Calculated properties

formula, symmetry, theory, remark, energy of mixing from Pb3CdZnSe5 and Sn3CdZnSe5 in the Cm structure [meV/atom]
ZnCdPb2SnSe5, "Cm, No. 8", PBE, doubtful: the cell and its end members may not have kept one structure, 2.810